Simulation summary

1. Sc5YN6 (C2/m): PBE mean distance d_avg of the 6 nearest atoms from the Y site 2.356 angstrom